{"formula": "Sr4Te3", "sg": "R-3m", "case": "at 1 GPa", "xc": "r2SCAN meta-GGA", "lowest optical phonon at the zone centre (negative if imaginary) [cm⁻¹]": 40.00}
{"formula": "ZnN2F2", "sg": "C2/m", "case": "at a pressure of 2 GPa", "xc": "HSE06+D3(BJ)", "lowest optical phonon at the zone centre (negative if imaginary) [cm⁻¹]": 72.12}